When beta-tungsten is calculated with DFT-r2SCAN, the formation energy from the elements is 0.11 eV per atom.
We ran Meep, on r2SCAN on Ba$_3$IrN$_3$ in P6$_3$/m, #176 and found that its WGP ER (λ = 193 nm) is 27.9 dB and its WGP transmittance at 193 nm is 29 %.
When V$_2$P$_3$O$_{10}$ in P2$_1$/m, #11 is calculated with r2SCAN+U, the magnetization M is 0.00 μ_B/atom.
We ran derived from displacements and Berry phases for the dielectric response (r2SCAN+U) on α-cobalt metavanadate and found that its lowest polar phonon frequency is 163 cm^-1.
We ran r2SCAN+rVV10 on the (10$\bar{1}$1) face of sulfur (S) in R$\bar{3}$, #148 and found that its surface energy per unit area is 0.15 J/m2.
When Hg2Cd2ZnTe5 in I-4m2 is calculated with an optimally tuned hybrid (PBE-based), the tuned fraction of short-range exact exchange is 31.2 % and the ⟨r²⟩ − ⟨r⟩² of the Wannier function used for tuning is 3.72 Å².
When Th$_2$N$_2$Te in I4/mmm, #139 is calculated with r2SCANh, the calculated direct band gap is 2.56 eV, the calculated E$_g$ (with SOC) is 2.19 eV, the density is 9.30 g/cm³ and the decomposition energy ΔE$_d$ (compound minus competing phases) is -376 meV per atom. In the lab, it shows a density of 9.44 g/cm³ ((Na0.25Bi0.75)2O2Cl type, X-ray density).
When thallium perrhenate (TlReO$_4$) in I4$_1$/a, #88 is calculated with DFT-r2SCAN, the magnetization M is 0.00 μ_B/atom.